Simulation summary

crystal, symmetry, method, remark, bulk modulus K [GPa]
CrPt₁₂Zn₃, "P4/mmm, #123", PBEsol, -, 251
Mo₄RhPt₂Ni, "Amm2, #38", MACE-MPA-0 (machine-learned potential), -, 253
TaMn2AlB4, Pmmm, PBEsol, -, 229
Pt16ZrBi, C2/m, r2SCAN, -, 238
Nb₁₁Ta, "Cmmm, #65", r2SCAN, -, 178
CaK2I4, C2/m, r2SCAN, -, 12
HfZr4C4P, I4/mmm, SevenNet-l3i5 (machine-learned potential), -, 203
Mg₃Pd₄In₂, "P-3m1, #164", MACE-MPA-0 (machine-learned potential), -, 87
B2 LaIn, -, r2SCAN, -, 51
NbCr4Mo2, R-3m, MACE-MPA-0 (machine-learned potential), -, 263
Cs₂LiInCl₆, "Fm-3m, #225", PBEsol, -, 25
Mg3Hg2SeTe4, R3m, SevenNet-0 (machine-learned potential), -, 36
In₂GaP₂As, "Immm, #71", PBEsol, -, 83
Ti8C2N3, C2/m, PET-OMat-S (machine-learned potential), -, 172
Ta₂Mo₉, "C2/m, #12", EAM (force field), -, 249
InSbTe2, C2/m, PET-MAD-S 1.6 (machine-learned potential), -, 24
Li2GaAlO4, Pmn21, PET-OMat-S (machine-learned potential), -, 94
SrNbSe₃, "Pm-3m, #221", MACE-MPA-0 (machine-learned potential), -, 70
Mo6RhPd, Pm-3, MACE-MPA-0 (machine-learned potential), -, 261
BaTlO₃, "Pm-3m, #221", r2SCAN, -, 111
Nb₇W, "I4/mmm, #139", r2SCAN, -, 189
SrAl₂ZrO₆, "P4/mmm, #123", SevenNet-0 (machine-learned potential), -, 201
LaIr₃Ni₂, "P6/mmm, #191", PBEsol, -, 221
TiCo4Ni, F-43m, r2SCAN, doubtful, 193
Cd₂SeTe, "Pmn2₁, #31", r2SCAN, -, 46
C₂N₂O₆Se₂, "C2/c, #15", rVV10, -, 16
Si₂Te₃, "P-31m, #162", rev-vdW-DF2, -, 32
Co₂B, "I4/mcm, #140", PBEsol, -, 286
Co₄Ag₃, "I4/mmm, #139", EAM (force field), -, 143
Sr₃NiSb₂O₉, "P-3m1, #164", PET-OMat-S (machine-learned potential), -, 132
Ba₂UMnO₆, "Fm-3m, #225", MACE-MPA-0 (machine-learned potential), -, 114
Cd₂Zn₂SeTe₃, "P3m1, #156", MACE-MPA-0 (machine-learned potential), -, 40